Calculated properties

HSE06 run on delafossite PtCoO₂, calcium-on-platinum substitution (CaPt), 7.69% Ca-doped finished: electronic DOS in a window of about ±0.4 eV centered on the Fermi energy = 0.054 states/eV per atom
rMS-RPBEl run on LaN₂ [I4/mmm], carbon-on-nitrogen substitution (CN), 4.17% C-doped (remark: doubtful: the cells may differ in a second way, such as a distortion that only some of them made, so their differences needn't come from the stated change) finished: electronic DOS in a window of about ±0.4 eV centered on the Fermi energy = 0.516 states/eV per atom
r2SCAN run on CaYC₄ [P4/nmm] finished: electronic DOS in a window of about ±0.4 eV centered on the Fermi energy = 0.183 states/eV per atom
r2SCAN run on Au₆AgSn₅ [Pm], zinc-on-silver substitution (ZnAg), on 1 of 4 sublattice sites finished: electronic DOS in a window of about ±0.4 eV centered on the Fermi energy = 0.343 states/eV per atom
SCAN+rVV10 run on NiAs-type NbS, tellurium-on-sulfur substitution (TeS), on 1 of 18 sublattice sites finished: electronic DOS in a window of about ±0.4 eV centered on the Fermi energy = 0.602 states/eV per atom
r2SCAN run on Zr₃NbC₂N₂ [P6̄m2] finished: electronic DOS in a window of about ±0.4 eV centered on the Fermi energy = 0.302 states/eV per atom
MS-PBEl run on ordered Mg₀.₂₅Cd₁.₇₅Si [P4̄3m] finished: electronic DOS in a window of about ±0.4 eV centered on the Fermi energy = 0.200 states/eV per atom, Mg₂Si–Cd₂Si mixing energy (Fm3̄m endmembers as reference) = -5.367 meV atom⁻¹
LDA run on ZrCuSi [Pnma], zinc-on-copper substitution (ZnCu), on 1 of 8 sublattice sites finished: electronic DOS in a window of about ±0.4 eV centered on the Fermi energy = 0.434 states/eV per atom
r2SCAN run on TaW₄Mo [P2₁/m], titanium-on-tantalum substitution (TiTa), on 1 of 4 sublattice sites finished: electronic DOS in a window of about ±0.4 eV centered on the Fermi energy = 0.402 states/eV per atom
HSE06 run on Zr₆MnSn₂ [P6̄2m], neutral antisite zirconium on the tin sublattice (ZrSn), 27-site supercell finished: electronic DOS in a window of about ±0.4 eV centered on the Fermi energy = 0.810 states/eV per atom
r2SCAN run on TiCo [Pnma] finished: electronic DOS in a window of about ±0.4 eV centered on the Fermi energy = 0.825 states/eV per atom
BEEF-vdW run on ZrNbMn₂ [Fm3̄m] finished: electronic DOS in a window of about ±0.4 eV centered on the Fermi energy = 0.884 states/eV per atom, spin polarisation in the vicinity of the Fermi level = -24.12 %, max. atomic spin moment m_s = 0.374 Bohr magnetons
HISS run on HfNiAl₅ [P4/mmm], titanium-on-hafnium substitution (TiHf), on 1 of 4 sublattice sites finished: electronic DOS in a window of about ±0.4 eV centered on the Fermi energy = 0.293 states/eV per atom
r2SCAN run on Ga₂AlAs₃ [F222] finished: electronic DOS in a window of about ±0.4 eV centered on the Fermi energy = 0.323 states/eV per atom
BEEF-vdW run on Pt₂B [P6₃/mmc], hafnium-on-platinum substitution (HfPt), 25% Hf-doped finished: electronic DOS in a window of about ±0.4 eV centered on the Fermi energy = 0.599 states/eV per atom
r2SCAN run on Co₇Pd [P6̄m2], neutral cobalt-site vacancy (VCo) (site 2 of 3), 24-site supercell (remark: doubtful: this method may have relaxed the cell to another structure than the given one) finished: electronic DOS in a window of about ±0.4 eV centered on the Fermi energy = 0.745 states/eV per atom, spin polarisation in the vicinity of the Fermi level = -66.75 %, M_tot per cell = 38.56 Bohr magnetons, max. atomic spin moment m_s = 2.038 Bohr magnetons
PBEsol+SOC run on La₂Co₃CuAs₄ [P4̄m2], aluminum-on-arsenic substitution (AlAs) (site 2 of 3), 25% Al-doped finished: electronic DOS in a window of about ±0.4 eV centered on the Fermi energy = 0.769 states/eV per atom, M_tot per cell = 1.041 Bohr magnetons, max. atomic spin moment m_s = 0.945 Bohr magnetons, maximum absolute m_orb over all atomic sites = 0.138 Bohr magnetons
r2SCAN run on Mo₂CoRh₅ [Amm2] finished: electronic DOS in a window of about ±0.4 eV centered on the Fermi energy = 0.676 states/eV per atom, spin polarisation in the vicinity of the Fermi level = 1.08 %
PBEsol run on Sc₃ZnO [Pm3̄m] finished: electronic DOS in a window of about ±0.4 eV centered on the Fermi energy = 0.484 states/eV per atom
r2SCAN+SOC run on V₁₂Al₃Ge [Pmmm] finished: electronic DOS in a window of about ±0.4 eV centered on the Fermi energy = 1.288 states/eV per atom
HISS run on RhZn2Ga [P63/mmc], neutral C interstitial, 32-atom cell finished: electronic DOS in a window of about ±0.4 eV centered on the Fermi energy = 0.204 states/eV per atom
HSE06 run on ordered Sr₀.₇₅Ca₀.₂₅Al₂ [Cm] finished: electronic DOS in a window of about ±0.4 eV centered on the Fermi energy = 0.422 states/eV per atom
r2SCAN+SOC run on Sc4GaC2Sb [P-6m2], neutral C vacancy, 32-atom cell finished: electronic DOS in a window of about ±0.4 eV centered on the Fermi energy = 0.414 states/eV per atom
BEEF-vdW run on famatinite-type Cu₃AsSe₄ finished: electronic DOS in a window of about ±0.4 eV centered on the Fermi energy = 0.482 states/eV per atom
HSEsol run on HfZrTaSi₆ [P2] finished: electronic DOS in a window of about ±0.4 eV centered on the Fermi energy = 0.218 states/eV per atom
HSE06 run on PdPtSn [P6̄2m], nickel-on-platinum substitution (NiPt), on 1 of 9 sublattice sites finished: electronic DOS in a window of about ±0.4 eV centered on the Fermi energy = 0.222 states/eV per atom
r2SCAN+SOC run on La₅Ir₂Sn [Fmmm], neutral tin self-interstitial (Snᵢ), 32-site supercell finished: electronic DOS in a window of about ±0.4 eV centered on the Fermi energy = 0.790 states/eV per atom
r2SCAN run on IrGe₄ [P3₁21], magnesium-on-germanium substitution (MgGe) (site 2 of 3), on 1 of 24 sublattice sites finished: electronic DOS in a window of about ±0.4 eV centered on the Fermi energy = 0.260 states/eV per atom
r2SCAN run on Mg₂Sc₃Ag₃ [P1̄], neutral antisite silver on the scandium sublattice (AgSc) (next to 6 Ag, 4 Mg and 4 Sc), 32-site supercell finished: electronic DOS in a window of about ±0.4 eV centered on the Fermi energy = 0.694 states/eV per atom
r2SCAN run on Ca₃Ag₄Al₇ [P1̄], neutral calcium-site vacancy (VCa) (17-fold site), 28-site supercell finished: electronic DOS in a window of about ±0.4 eV centered on the Fermi energy = 0.347 states/eV per atom
HSE06 run on Rh₂CuSi [Fm3̄m], ruthenium-on-rhodium substitution (RuRh), on 1 of 16 sublattice sites finished: electronic DOS in a window of about ±0.4 eV centered on the Fermi energy = 0.292 states/eV per atom
rMS-RPBEl run on A15 V3Ir [Pm-3n], Pb substituting for Ir, 25% Pb finished: electronic DOS in a window of about ±0.4 eV centered on the Fermi energy = 0.961 states/eV per atom